{"formula": "SrCaMn2O6", "sg": "No. 65", "xc": "r²SCAN+U", "magnetic moment per atom [μ_B/atom]": 0.00}
{"formula": "PdAu8In2", "sg": "No. 12", "xc": "r²SCAN", "plasma frequency ω_p [eV]": 6.96, "v_F,rms [×10⁵ m/s]": 10.5, "ρ_0λ product [×10⁻¹⁶ Ω m²]": 11.1, "smallest intraband plasma frequency [eV]": 6.33, "Drude plasma energy (maximum over directions) [eV]": 7.57, "ρλ along the most favorable axis [×10⁻¹⁶ Ω m²]": 9.54}
{"formula": "Mn2Pd8Sb", "sg": "No. 12", "xc": "r²SCAN", "plasma frequency ω_p [eV]": 3.21, "v_F,rms [×10⁵ m/s]": 4.22, "ρ_0λ product [×10⁻¹⁶ Ω m²]": 21.9, "smallest intraband plasma frequency [eV]": 2.64, "Drude plasma energy (maximum over directions) [eV]": 3.70, "ρλ along the most favorable axis [×10⁻¹⁶ Ω m²]": 17.0}
{"formula": "Rb4Pu3ZrSe8", "sg": "No. 166", "xc": "r²SCAN+rVV10", "absolute value of the spin moment μ_S at the Pu site (SOC included) [μB]": 4.75, "absolute value of the spin moment μ_S at the Zr site (SOC included) [μB]": 0.27, "total spin moment (SOC included) [μB per formula unit]": 15.55}
{"formula": "Y2TeSe", "sg": "No. 160", "xc": "r²SCAN+rVV10", "density of states at the Fermi energy including spin-orbit interaction [per eV per atom]": 0.10}
{"formula": "LuCuO2", "sg": "No. 166", "xc": "r²SCAN", "bulk modulus [GPa]": 136}
{"formula": "TaBSe", "sg": "No. 166", "xc": "r²SCAN+rVV10", "bulk modulus [GPa]": 79}
{"formula": "Mo3Ni2Pt4", "sg": "C2/m", "xc": "r²SCAN", "N_4d(E_F) of Mo in states/(eV·Mo atom)": 1.14, "N_3d(E_F) of Ni in states/(eV·Ni atom)": 0.81, "N_5d(E_F) of Pt in states/(eV·Pt atom)": 0.43}
{"formula": "Mg2Ni5GaB2", "sg": "No. 127", "xc": "r²SCAN", "Fermi-level density of states [per eV per atom]": 0.62}
{"formula": "ScHf3S6", "sg": "C2/m", "xc": "r²SCAN", "mean atoms-in-molecules (AIM) charge on Sc [e]": 1.73, "mean atoms-in-molecules (AIM) charge on Hf [e]": 2.04, "mean atoms-in-molecules (AIM) charge on S [e]": -1.31}
{"formula": "K2Zn3ScF12", "sg": "No. 166", "xc": "r²SCAN", "mean atoms-in-molecules (AIM) charge on K [e]": 0.95, "mean atoms-in-molecules (AIM) charge on Zn [e]": 1.63, "mean atoms-in-molecules (AIM) charge on Sc [e]": 2.24, "mean atoms-in-molecules (AIM) charge on F [e]": -0.75}
{"formula": "CsRbHgF6", "sg": "P3m1", "xc": "r²SCAN", "n(Cs 5p) per atom summed over filled states": 5.9, "occupied Cs 5p band centre relative to the VBM [eV]": -4.35, "n(Rb 4p) per atom summed over filled states": 6.0, "occupied Rb 4p band centre relative to the VBM [eV]": -7.30, "n(Hg 5d) per atom summed over filled states": 9.3, "occupied Hg 5d band centre relative to the VBM [eV]": -5.50}
{"formula": "Cu3Fe4V6O24", "sg": "P1", "xc": "r²SCAN+U", "electron DOS mass m_de [mₑ]": 11, "effective density of states in the conduction band at room temperature [cm⁻³]": 8.9e+20, "energy offset of the next same-spin conduction band [eV]": 0.16, "exchange splitting between the conduction band minima of the two spin channels [eV]": 0.19, "hole mass [mₑ]": 19, "hole DOS mass m_dh [mₑ]": 10}
{"formula": "CaZr(AsO4)2", "sg": "C2/m", "xc": "r²SCAN", "abs(C_Q) for Zr [MHz]": 36.7, "max. NQR freq. (Zr) [MHz]": 10.8, "EFG tensor eigenvalue V_zz for As [×10²¹ V/m²]": -8.39, "η of the EFG at As": 0.06, "abs(C_Q) for As [MHz]": 63.1, "max. NQR freq. (As) [MHz]": 31.6}
{"formula": "Ca2NiPdZn", "sg": "No. 44", "xc": "r²SCAN", "interband contribution to ε_2 at 0.5 eV": 38, "interband contribution to ε_2 at 0.75 eV": 32, "interband contribution to ε_2 at 1 eV": 20, "interband contribution to ε_2 at 1.25 eV": 21, "interband contribution to ε_2 at 1.5 eV": 16, "interband contribution to ε_2 at 2 eV": 11}
{"formula": "AgIrO4", "sg": "No. 2", "xc": "r²SCAN", "plasma frequency ω_p [eV]": 0.75, "v_F,rms [×10⁵ m/s]": 1.10, "ρ_0λ product [×10⁻¹⁶ Ω m²]": 103, "smallest intraband plasma frequency [eV]": 0.61, "Drude plasma energy (maximum over directions) [eV]": 0.90, "ρλ along the most favorable axis [×10⁻¹⁶ Ω m²]": 74.9}
{"formula": "NbPdPt2", "sg": "No. 59", "xc": "r²SCAN", "interband contribution to ε_2 at 0.5 eV": 37, "interband contribution to ε_2 at 0.75 eV": 25, "interband contribution to ε_2 at 1 eV": 29, "interband contribution to ε_2 at 1.25 eV": 32, "interband contribution to ε_2 at 1.5 eV": 29, "interband contribution to ε_2 at 2 eV": 30}
{"formula": "Rb3Na3MnBr8", "sg": "No. 166", "xc": "r²SCAN+U+rVV10 shifted to the HSE06 gap", "n(E ⊥ c) at 589 nm": 1.69, "real part of the refractive index for E ∥ c at 589 nm": 1.70}
{"formula": "Y2Ru4IrB4", "sg": "No. 69", "xc": "r²SCAN", "plasma frequency ω_p [eV]": 3.19, "v_F,rms [×10⁵ m/s]": 3.14, "ρ_0λ product [×10⁻¹⁶ Ω m²]": 17.0, "smallest intraband plasma frequency [eV]": 2.57, "Drude plasma energy (maximum over directions) [eV]": 3.71, "ρλ along the most favorable axis [×10⁻¹⁶ Ω m²]": 15.2}
{"formula": "Rb2Na2BaSb2", "sg": "No. 166", "xc": "r²SCAN+rVV10 shifted to the HSE06 gap", "computed absorption onset energy minus bandgap [eV]": 0.16, "direct-transition absorption onset at α = 10 × 10⁴ cm⁻¹ [eV]": 1.89, "optical absorption coefficient for vertical transitions at a wavelength of 589 nm [per μm]": 16, "η_max of an ideal 0.5 μm thick solar cell (direct transitions only) [%]": 27.9}
{"formula": "K2BiInBr6", "sg": "No. 146", "xc": "r²SCAN shifted to the HSE06 gap + SOC", "refractive index extrapolated to infinite wavelength": 2.22, "high-frequency dielectric constant": 4.94, "refractive index at a wavelength of 589 nm": 2.46, "Δn (long-wavelength limit)": 0.009, "Δn at 589 nm": 0.105, "direct-transition absorption onset at α = 1 × 10⁴ cm⁻¹ [eV]": 1.27}
{"formula": "La2MnPd3Sn4", "sg": "No. 115", "case": "119Sn Mössbauer resonance", "xc": "r²SCAN", "average Mössbauer isomer shift (IS) referenced to CaSnO3 or SnO2 [mm/s]": 1.74}
{"formula": "ZrMn6Si6", "sg": "P6/mmm", "xc": "r²SCAN", "mean Bader atomic volume of zirconium [Å3]": 13.1, "mean Bader atomic volume of manganese [Å3]": 11.0, "mean Bader atomic volume of silicon [Å3]": 15.0}
{"formula": "La2MgIr3Si4", "sg": "No. 115", "xc": "r²SCAN", "reflectance at a wavelength of 450 nm [%]": 38, "reflectance at a wavelength of 550 nm [%]": 47, "reflectance at a wavelength of 633 nm [%]": 51, "reflectance at a wavelength of 650 nm [%]": 54}